When the reaction Ge-O + H2O → Ge-OH + H-O of one molecule with one Ge-O bond in amorphous GeO2 (at one 1.77 Å bond picked for a low transition state and for a low product, with the attacked Ge bonded to 4 O, and the leaving O to 2 Ge at an angle of 114° to the bond) is calculated with r2SCAN on r2SCAN+rVV10 geometries (remark: not checked against measurements; a learned potential made the glass), the ΔE(free molecule + empty glass → pre-reaction complex) is -0.43 eV.
When the gas-phase reaction Cu(hfac)2 → Cu(hfac)(CF3) + CF3C(O)CHCO (hfac: hexafluoroacetylacetonate) is calculated with rev-vdW-DF2//PBE0-D3(BJ) (remark: the same calculation in ωB97M-V missed its lab check on main-group barriers; the saddle lies below the separated products; a bond opens before this saddle, over an unknown barrier), the activation enthalpy at 298 K (one step) is 199.7 kJ mol⁻¹.
When the reaction Si-N + NH3 → Si-NH2 + H-N of one molecule with one Si-N bond in amorphous Si4O5N2 (mean over 3 typical bonds) is calculated with r2SCAN+rVV10 (remark: barely checked against measurements; a learned potential made the glass; probably about 0.2 eV too low, to judge by coupled cluster on molecules; at some sites the attacked bond doesn't fully break; at some sites a higher saddle may lie on the way; at some sites it includes the molecule's move from another atom, where it may react more easily), the barrier height from the molecule's lowest-energy configuration adjacent to the bond is 2.15 eV.
We ran HSE06 on r2SCAN+rVV10 geometries on wurtzite Al0.75Sc0.25N co-doped with Zn on 4.17% of cation sites and O on 4.17% of anion sites (stress-free, one quasi-random Al34Sc12Zn2N46O2 cell, lowest unconstrained path found for polarization reversal in 48 formula units) and found that its calculated E_g (at the transition state) is 3.93 eV.
We ran ωB97M(2)//PBE0-D3(BJ) on the gas-phase reaction Si(NMe2)3(OtBu) → Si(NMe2)2(OtBu) + NMe2 (remark: not checked against measurements) and found that its bond dissociation energy at 298 K (as an enthalpy) is 422.8 kJ mol⁻¹.
We ran RPBE//rev-vdW-DF2 on dissociation of adsorbed SiHBr2 into SiHBr* and Br* on Si-terminated t-WSi2(112) (tetragonal) (remark: not checked against measurements; the surface itself rearranges) and found that its energy change of the surface reaction, each species adsorbed on its own is -0.38 eV.
When the reaction SiCH2CHCH2* → CH2CHCH2* + Si* on Si-terminated IrSi(011) (axes b < a < c) is calculated with optB88-vdW//rev-vdW-DF2 (remark: the same calculation in rev-vdW-DF2 missed its lab check; only an estimate, as no saddle converged), the activation energy from the adsorbed reactant is 0.40 eV.
When one impact of a neutral 15 eV He atom on bare W(100) (incident along the normal, on a line that passes 0.55 Å from W at the top and 1.49 Å from W 1.5 Å below the top, slab at 0 K, depths below the host's highest atom, negative above it) is calculated with r2SCAN molecular dynamics (remark: one trajectory, not a mean), the nearest-neighbor distance of the projectile at t = 0.5 fs is 3.52 Å, the nearest-neighbor distance of the projectile at t = 2.9 fs is 2.88 Å, the nearest-neighbor distance of the projectile at t = 5.3 fs is 2.24 Å, the nearest-neighbor distance of the projectile at t = 7.8 fs is 1.62 Å, the nearest-neighbor distance of the projectile at t = 11 fs is 1.14 Å and the nearest-neighbor distance of the projectile at t = 11.5 fs is 1.17 Å.
We ran RPBE-D3//r2SCAN+rVV10 on HfI4 on am-SiO2 with a surface Si-CH3 concentration of 4.1×10¹⁴ cm⁻² (coverage 0.69 per nm², reacted: split into HfI3 (on O) and I (on Si), 1 Hf-I bond opened) (remark: not checked against measurements; one small patch, and a learned potential made the glass; other products may be lower) and found that its adsorption energy of the reacted state relative to the gas-phase molecule (negative if exothermic) is -1.37 eV.
We ran harmonic transition-state theory on RPBE//rev-vdW-DF2 on the fragmentation of cyclo[C(CH2CH3)(SiI3)CHCHCHCH] into ethylcyclopentadienyl and SiI3 (all species adsorbed) on the Ru/Si-terminated (110) plane of RuSi in its CsCl-type phase (remark: a lower path, on which other bonds change too, may exist; only an estimate, as no saddle converged) and found that its log10(k_rev/s⁻¹) at 300 °C, per site at unit coverages is -6.4 and its log10 of the reactive sticking coefficient at 300 °C is -18.8.
We ran r2SCAN on interstitial O near the interface of amorphous HfO2 on amorphous InGaZn4O7 (3.3 Å into the amorphous InGaZn4O7 from interface 1, bonded to 1 O + 2 Zn at charge 0, bonded to 1 Hf + 3 Zn at charge -2, Fermi level at the VBM of amorphous InGaZn4O7, against O2 molecules) (remark: one site in one model; includes a wider rearrangement of the stack; the defect moves or rebonds away from this site; its depth differs with its charge; not checked against measurements) and found that its formation energy for a defect charge of -1 is 1.51 eV.
We ran r2SCAN+rVV10 on the reaction BCl3(g) → BCl2* + Cl* (dissociative adsorption) at the two atoms of one dimer (bare Si and bare Si) on (001)-oriented Si with an otherwise Cl-saturated 2×1 surface reconstruction (2.36 nm² cell) and found that its new B-Si bond length in the product is 2.02 Å and its new Cl-Si bond length in the product is 2.06 Å.
We ran RPBE//rev-vdW-DF2 on the reaction Ru(cymene)(chd)(g) + (CH3)3CNH2(g) → Ru(s) + C6H6(g) + 13/2 C2H4(g) + HCN(g) (chd: 1,3-cyclohexadiene, cymene: p-cymene) (remark: this method missed its lab check, putting depositions too far uphill) and found that its reaction energy (electronic) is 4.30 eV, its reaction Gibbs energy at 200 °C with all gaseous species at partial pressures of 1 bar is -1.49 eV, its reaction Gibbs energy at 300 °C with all gaseous species at partial pressures of 1 bar is -2.56 eV and its reaction Gibbs energy at 400 °C with all gaseous species at partial pressures of 1 bar is -3.62 eV.
We ran LDA on wurtzite Al0.67Sc0.33N with 4.17% Ca and 4.17% Ti on the cation sublattice (stress-free, one quasi-random Al28Sc16Ti2Ca2N48 cell) (remark: the same calculation in r2SCAN+rVV10 missed its lab check) and found that its high-frequency dielectric constant perpendicular to the c axis is 5.63 and its ε∞ (E ∥ c) is 5.97.
We ran PBE0-D3(BJ)//ωB97X-D3(BJ) on gaseous AsCl2(NEtMe) (name: dichloro(ethylmethylamino)arsine) (remark: not checked against measurements) and found that its first vertical ionization energy is 8.88 eV, its adiabatic electron affinity (EA_a) is 1.32 eV and its first VDE of the corresponding monoanion is 3.07 eV.
When the etch step (*Ge)(*GeH)2GeF + HF(g) + NH3(g) → (*Ge)(*GeH)GeF2 + *GeH2 + NH3(g) (HF breaking the Ge-Ge chain bond, with NH3 as the proton's relay) on H/Ge(110) at a coverage of one H on every top-layer Ge atom (1.36 nm² cell) is calculated with r2SCAN+rVV10, the change Δp in the outward component of the cell's electric dipole moment from the starting surface to the activated complex is 0.17 e Å, the Hirshfeld partial charge on the reacting fluorine in the transition state is -0.27 e, the Hirshfeld partial charge on the reacting nitrogen in the transition state is -0.19 e and the outward surface dipole change per cell from before to after the step, with any gas-phase product removed is -0.08 e Å.